Calculated properties

At the r2SCAN+rVV10 level, a surface Si atom (bonded to Cl and 2 Ge, and to O of the adsorbate; 1.7 Å below the adsorbate-free surface's top heavy atom) beside adsorbed atomic O on Si0.5Ge0.5(100)-(2×1), with one Cl on each dimer atom (coverage 0.82 per nm²) (remark: one random arrangement of the alloy; a bond of the surface opens) shows a Si–Cl bond length of 2.03 angstrom, a d_min(Si–Ge) of 2.38 angstrom, a distance from Si to its farthest bonded Ge neighbor of 2.46 angstrom and a bond length between surface Si and adsorbate O of 1.63 angstrom.